G0W0@PBE run on Na3VB6O13 in P212121, on the r2SCAN structure finished: theoretical E_gap = 6.43 eV